We ran r2SCAN+U on YFe(BO3)2 (P-31c) and found that its calculated direct band gap is 2.81 eV.

We ran HSE06 on BaB2O3F2 (P321) and found that its volume is 11 Å^3/atom.

When defect chalcopyrite Ga2MnSe4 is calculated with r2SCAN+rVV10, the density is 4.92 g cm⁻³, the E_compound − E_competing phases is -10 meV/atom and the cohesive energy per atom is 3.68 eV per atom.

When Na2KBN2 (I4/mmm, #139) is calculated with r2SCAN+rVV10, the volume is 15 Å^3/atom.

When OsNaRb2O6 (Fmm2, #42) (species: Na) is calculated with r2SCAN, the −ΔE for reaction with Na(s) is 2.52 eV per atom and the first-step mass gain due to Na uptake is 7.2 %.

We ran r2SCAN on KAuI4O12 (P1, #1) and found that its net magnetic moment μ is 0.0 μ_B/atom.

We ran r2SCAN+rVV10 on Lu3CsO5 (P-6m2, #187) and found that its density is 8.66 g cm⁻³ and its cohesive energy per atom is 6.60 eV per atom.

When BaCa3O4 (Pm-3m) is calculated with r2SCAN, the volume is 16 Å^3/atom.

We ran HSE06 on PdGeF6 (R-3, #148) and found that its calculated direct band gap is 4.29 eV and its density is 4.54 g cm⁻³.

When AlBiO3 (R-3, #148) is calculated with r2SCAN+rVV10, the net magnetic moment μ is 0.0 μ_B/atom.

When SnSrBaO4 (C2/m, #12) is calculated with r2SCAN, the ΔE_f is -2.6 eV per atom.

We ran r2SCAN on B2 PdCa and found that its ΔE_f is -0.7 eV per atom.

When KFe3O6·2H2O (P1) is calculated with r2SCAN, the net magnetic moment μ is 0.2 μ_B/atom.

We ran PBEsol+DMFT at 600 K, paramagnetic on CaFe3O5 (Cmcm) (double counting: following, kelvin: 600) (remark: probably too wide) and found that its paramagnetic DFT+DMFT gap is 3.8 eV.

We ran r2SCAN on CaCdC2O6 (R-3, #148) and found that its density is 3.81 g cm⁻³, its E_compound − E_competing phases is 0 meV/atom and its cohesive energy per atom is 5.51 eV per atom.

When SiH3Br (Cmc21) is calculated with r2SCAN+D4, the density is 2.10 g cm⁻³ and the E_compound − E_competing phases is -8 meV/atom.